DFT results

Ca2OSe [#123] by GGA-PBEsol => mean atomic volume 20.2 A^3/atom
(001) silicon-II surface, 5.3 Å film by BLYP (remark: doubtful: it includes the strain energy of another functional's geometry) => surface energy per unit area 0.26 J/m² [experiment: Si (Fd-3m): surface energy 1.23 J/m² ({111} implied)]
(010) double perovskite CoLa2O6Ru surface, 8.6 Å film by GGA-PBE (remark: doubtful: differences from other cells or methods may come from unequal k-meshes, smearings or other settings) => maximum local spin moment 2.358 μB
MnWO4 [P2/c] by PBE+U => maximum local spin moment 4.464 μB [experiment: ordered moment 4.42 μB (for Mn)]